orthorhombic rubidium gold oxide (RbAuO2) (space group Cmcm); HSE06; calculated Eg^dir: 3.75 eV